First-principles data

Be1 Cl6 Na4 [Cc, #9]
functional: r²SCAN+rVV10
average electron effective mass: 0.46 m₀

C₁₂H₃₄Gd₂N₂O₂₆P₄ [P1̄, #2]
functional: r²SCAN+rVV10
B/G ratio: 1.97
longitudinal sound velocity vL: 4.70 km s⁻¹
shear sound velocity: 2.58 km s⁻¹
Debye velocity: 2.88 km s⁻¹
θD: 409 K
minimum lattice thermal conductivity: 1.2 W/mK

P1 Sc4 Se3 [Cmmm, #65]
functional: r²SCAN
ΔHf: -1.85 eV atom⁻¹

Ge1 Se4 Sn1 Sr2 [P2/m, #10]
functional: r²SCAN+rVV10
elastic stiffness C46: 17.8 GPa

Co1 Sc2 Zn16 [R3m, #160]
functional: r²SCAN
average atomic basin volume of scandium from Bader analysis: 12.8 Å³
average atomic basin volume of cobalt from Bader analysis: 14.4 Å³
average atomic basin volume of zinc from Bader analysis: 15.0 Å³

Cu12ZnGa3 [P4/mmm]
functional: r²SCAN
modulus of rigidity (G): 44.4 GPa
Young's modulus: 121 GPa
Poisson's ratio (μ): 0.36
theoretical density: 8.91 g/cm^3
hydrostatic bulk modulus: 149 GPa
universal elastic anisotropy index: 3.9

Ba1 O4 Tc1 [I4₁/a, #88]
functional: r²SCAN
splitting between the top valence band and the next same-spin band: 2.97 eV

SnTa3S6 [P63/mcm]
functional: r²SCAN
resistivity × MFP, worst axis: 607 ×10⁻¹⁶ Ω m²